{"formula": "gaseous Hf(NMe2)3(SMe)", "case": "name: tris(dimethylamido)(methanethiolato)hafnium", "xc": "ωB97M-V//ωB97X-D3(BJ)", "remark": "the ion is at best metastable", "Hf 5d contribution to the orbital occupied by the extra electron at the optimized anion geometry [%]": 62, "Hf 6s contribution to the orbital occupied by the extra electron at the optimized anion geometry [%]": 12, "C 2p contribution to the orbital occupied by the extra electron at the optimized anion geometry [%]": 6, "contribution from outside the free atoms' occupied shells to the extra electron's orbital in the optimised anion [%]": 9, "root-mean-square radius of the excess electron's orbital at the optimized anion geometry [Å]": 2.2}